DFT results

O interstitial near the amorphous ZrO₂/amorphous Al₂O₃ interface, 0.2 Å from interface 2 inside amorphous Al₂O₃, coordinated by 1 Al + 1 O + 2 Zr in the 0 charge state and by 2 Al + 1 Zr in the -2 state by TASK (remark: one site in one model; the defect moves or rebonds away from this site; not converged with the cell's size; its depth differs with its charge; the same calculation in HSE06 missed its lab check) → Et − Ev (0/-2), a-ZrO₂ 1.30 eV